{"compound": "AlCd3Pt4", "space_group": "I4/mmm", "system": "at the lattice parameters of Pt4Zn3Al", "method": "HSE06", "bulk modulus K [GPa]": 322}